compound & system & method & remark & result \\
\hline
amorphous InGaZnO$_{4}$ surface at a coverage of 6.9 OH per nm² & Ga atom (in CH4GaO; bonded to C and O, and to 2 O of the surface) of the adsorbed product of the step O-GaMe2* + H2O → O-GaMe(OH)* + CH4 (earlier: GaMe3 binds at O-H and loses Me as CH4), coverage 0.86 per nm² & PBEsol ΔSCF on r²SCAN+rVV10 geometries & not checked against measurements; one small patch, and a learned potential made the glass; the surface is metastable, as it has a lower form; the product may have lower forms & chemical shift of the Ga 2p3/2 binding energy referenced to Ga bonded to 3 C in trimethylgallium (TMG) vapor -0.80 eV \\
hydroxylated β-Ga2O3(010), with 5.8 terminal OH and 5.8 bridging OH per nm² & surface Ga atom (bonded to 5 O; 1.9 Å below the surface's top heavy atom; one of 4 alike) & PBEsol ΔSCF on r²SCAN+rVV10 geometries & its lab check passed, but had no case like this & E$_{B}$(Ga 2p3/2) − E$_{B}$(substrate Ga 2p3/2) 0.12 eV \\